- Au3AsSe4 (space group Pmn21), (010) surface: r²SCAN+rVV10 specific surface energy 0.2 J/m^2